First-principles data

Task: estimate the HSE06 ΔSCF on r2SCAN+rVV10 geometries result for an Al atom (bonded to 3 Cl, and to F of the surface) of intact adsorbed AlCl3 on 2×1-reconstructed Si(100) slab with both atoms of every dimer singly F-terminated (at a coverage of 0.85/nm²) (remark: not checked against measurements; at best metastable, as a reacted form is lower).
Answer: Al 2p3/2 CLS relative to Al coordinated to 3 Cl in an isolated AlCl₃ molecule -1.26 eV

Task: estimate the PBEsol ΔSCF on r2SCAN+rVV10 geometries result for an Al atom (bonded to 3 C, and to O of the surface) of intact adsorbed AlEt3 on bare MgO(100) (coverage 0.71 per nm²) (remark: not checked against measurements).
Answer: Al 2p3/2 BE shift vs. Al bonded to 3 C in AlEt3(g) -2.34 eV

Task: estimate the r2SCAN ΔSCF on r2SCAN+rVV10 geometries result for a surface Al atom (bonded to 3 N, and to O of the adsorbate; 1.8 Å below the adsorbate-free surface's top heavy atom) beside reacted acetic acid (split into C2H3O2 (on Al) and H (on O)) on AlN(0001) with 75% OH and 25% H₂O on the top-layer Al sites (at a coverage of 1.00/nm²) (remark: its lab check passed, but had no case like this; the slab has an unscreened polarization field; the surface is metastable, as it has a lower form; the slab's own field lowers the top's lines by roughly 0.55 eV against the substrate's; other products may be lower).
Answer: XPS chemical shift of Al 2p3/2 from the substrate component 0.17 eV and initial-state contribution to the Al 2p3/2 core-level shift relative to the substrate peak -0.03 eV

Task: estimate the HSE06 ΔSCF on r2SCAN+rVV10 geometries result for a surface Al atom (bonded to 5 O, and to F of the adsorbate; 0.9 Å below the adsorbate-free surface's top heavy atom) beside intact adsorbed WF6 on bare amorphous Al₂O₃ substrate (at a coverage of 0.90/nm²) (remark: its lab check passed, but had no case like this; one small patch, and a learned potential made the glass; partly dissociated, with a bond stretched by over 18%; at best metastable, as a reacted form is lower).
Answer: XPS chemical shift of Al 2p3/2 from the substrate component 0.36 eV

Q: What does PBEsol ΔSCF on r2SCAN+rVV10 geometries give for an Al atom (in AlCl2; bonded to 2 Cl, and to 2 O of the surface) of the adsorbed product of the step O-H* + AlCl3 → O-AlCl2* + HCl on hydroxylated anatase TiO₂ (001) facet with 4.7 singly coordinated OH groups per nm² (at a coverage of 0.78/nm²) (remark: not checked against measurements; the real surface's full reconstruction is left out; the product may have lower forms)?
A: The Al 2p3/2 CLS relative to Al coordinated to 3 Cl in an isolated AlCl₃ molecule is -2.72 eV.

Task: estimate the HSE06 ΔSCF on r2SCAN+rVV10 geometries result for an Al atom (bonded to 2 C and Cl, and to N of the surface) of intact adsorbed AlMe2Cl on (10-10) face of beta-Si₃N₄ bearing 4.5 NH₂ and 4.5 NH species per square nanometre (at a coverage of 0.76/nm²) (remark: not checked against measurements).
Answer: Al 2p3/2 core-electron binding energy shift (ΔCEBE) relative to Al attached to 2 C and Cl in an isolated (CH3)2AlCl molecule -2.87 eV

Task: estimate the PBEsol ΔSCF on r2SCAN+rVV10 geometries result for an Al atom (in CH4AlO; bonded to O and C, and to 2 O of the surface) of the adsorbed product of the step O-AlMe2* + H2O → O-AlMe(OH)* + CH4 (earlier: AlMe3 monomer binds at O-H and loses Me as CH4) on non-crystalline HfO₂ carrying 6.7 OH per nm² of surface (at a coverage of 0.84/nm²) (remark: not checked against measurements; one small patch, and a learned potential made the glass; the product may have lower forms).
Answer: XPS chemical shift of Al 2p3/2 with respect to Al bound to 3 C in gaseous trimethylaluminium -1.18 eV